DFT results

According to r²SCAN, MgScPt (space group Cmcm) has a longest Pt–neighbour distance in the first coordination sphere of 2.928 Å. At the r²SCAN level, Pt6VTa (space group Cmmm) ((001) biaxial strain, ε = +1.6%) shows a longest Pt–neighbour distance in the first coordination sphere of 2.822 Å and a strain perpendicular to the (001) plane of -1.053 %. At the r²SCAN level, WPt2 (space group Immm) (at 12 GPa) shows a longest Pt–neighbour distance in the first coordination sphere of 2.778 Å and a volume change of -3.447 %. According to r²SCAN+rVV10, PtSn2S3Se3 (space group Cm) (at 2 gigapascals) has a longest Pt–neighbour distance in the first coordination sphere of 2.513 Å and a volume change of -5.662 %. According to r²SCAN, NbPt (space group Pmma) (+0.8% uniaxial strain along [001]) has a longest Pt–neighbour distance in the first coordination sphere of 2.917 Å and a strain averaged over the two transverse directions of -0.212 %. According to r²SCAN, Cu4TiAgPt4 (space group Pmmm) ((100) biaxial strain, ε = -4.5%) has a longest Pt–neighbour distance in the first coordination sphere of 3.030 Å and a strain perpendicular to the (100) plane of 7.359 %. At the r²SCAN level, NiPt2Co (space group P2/m) ((001) biaxial strain, ε = -1.2%) shows a longest Pt–neighbour distance in the first coordination sphere of 2.703 Å and a strain perpendicular to the (001) plane of 0.789 %. According to r²SCAN, Pt5Rh (space group Cmmm) ((010) biaxial strain, ε = -3%) has a longest Pt–neighbour distance in the first coordination sphere of 2.823 Å and a strain perpendicular to the (010) plane of 3.966 %. According to r²SCAN, AlPt4Ti (space group Cmmm) ((001) biaxial strain, ε = +2%) has a longest Pt–neighbour distance in the first coordination sphere of 3.086 Å and a strain perpendicular to the (001) plane of -2.787 %. According to r²SCAN, Rb2PtSe2 (space group Immm) (+2.4% biaxial strain in the (100) plane) has a longest Pt–neighbour distance in the first coordination sphere of 2.498 Å and a strain perpendicular to the (100) plane of -0.730 %. According to GGA-PBEsol, orthorhombic PtSi (space group Pnma) has a longest Pt–neighbour distance in the first coordination sphere of 2.899 Å. At the r²SCAN level, Zn2Pt2IrNiTa2 (space group C222) ((001) biaxial strain, ε = +0.8%) shows a longest Pt–neighbour distance in the first coordination sphere of 2.834 Å and a strain perpendicular to the (001) plane of -0.693 %. According to GGA-PBEsol, Pt2Ta (space group Cmcm) (ε_[100] = -0.75%, uniaxial) has a longest Pt–neighbour distance in the first coordination sphere of 3.368 Å and a strain averaged over the two transverse directions of 0.450 %. At the r²SCAN level, BiPtTe (space group Pmn21) (ε_[001] = +0.8%, uniaxial) shows a longest Pt–neighbour distance in the first coordination sphere of 2.798 Å and a strain averaged over the two transverse directions of -0.272 %. According to r²SCAN, Cu2AuPtPd (space group Cm) (at 5 gigapascals) has a longest Pt–neighbour distance in the first coordination sphere of 2.770 Å and a volume change of -2.527 %. According to r²SCAN, MnP-type PtGe (space group Pnma) (-3% biaxial strain in the (001) plane) has a longest Pt–neighbour distance in the first coordination sphere of 3.040 Å and a strain perpendicular to the (001) plane of 3.600 %.